Simulation summary

Compound	Case	Method	Remark	E_TS − E_IS, with the reactants adsorbed separately as the initial state [eV]
the reaction Mo(Cp)* + H* → Mo* + CpH* on Mo(111)	-	rev-vdW-DF2	this method missed its lab check; only an estimate, as no saddle converged	2.15
the reaction CH3C(C)CHC(CH3)CHO* + O* → CH3C(C)CC(CH3)CHO* + OH* on Ru(10-11)	-	r2SCAN+rVV10//rev-vdW-DF2	the same calculation in rev-vdW-DF2 missed its lab check	2.06
the reaction hfac* + O* → CF3C(O)CC(CF3)O* + OH* on Rh(211)	hfac: hexafluoroacetylacetonate	r2SCAN+rVV10//rev-vdW-DF2	the same calculation in rev-vdW-DF2 missed its lab check; the barrier may be too low, as DFT didn't follow the whole path; the slab's lower magnetic state isn't used	1.56
*IrHCl2 + *H → *IrCl2 + *H2 on Ir(111)	-	rev-vdW-DF2	this method missed its lab check; only an estimate, as no saddle converged	1.38